Simulation summary

DFT (PBEsol) gives a neutral hafnium-site vacancy in HfZrGeSiO8 (I-4) (48-atom host supercell) a cell spin magnetic moment of 4.002 μB and a highest spin magnetic moment among all atomic sites of 0.434 μB.